Computed values

A Cd-on-Si substitution in 4H-carborundum (4H polytype, Si(h) site, q = -2, no phonon-carrier scattering, directionally averaged) was studied in PBEsol (partly with r2SCAN force constants) + T-matrix and Boltzmann transport (remark: the same calculation in r2SCAN missed its lab check on dopants that give free carriers; the defect's scattering is probably a little low; rough, as it's largely extrapolated to long waves; from a small supercell, whose images affect the defect strongly), where its lattice thermal conductivity at 300 K (1e21 defects/cm³) equals 52.2 W/(m K).

Within PBEsol (partly with r2SCAN force constants) + T-matrix and Boltzmann transport, a Se-on-N substitution in wurtzite aluminium nitride (P6₃mc, no. 186) (defects of charge +1 at 1×10²⁰ cm⁻³, no scattering by free electrons or holes, mean over crystal directions) (remark: the same calculation in r2SCAN missed its lab check on dopants that give free carriers; the defect's scattering is probably a little low) is found to have a lattice thermal conductivity at 300 K (with only the defect's force-constant change) of 180 W/(m K).

Within HSE06 (partly with r2SCAN force constants) + T-matrix and Boltzmann transport, a substitutional Sn impurity in cubic diamond (carbon) (charge state 0, 1×10²⁰ defects per cm³) (remark: the same calculation in r2SCAN missed its lab check; from a small supercell, whose images affect the defect strongly) is found to have a lattice thermal conductivity at 300 K (with only the defect's mass change) of 566 W/(m K) and a lattice thermal conductivity at 300 K (with only the defect's force-constant change) of 1010 W/(m K).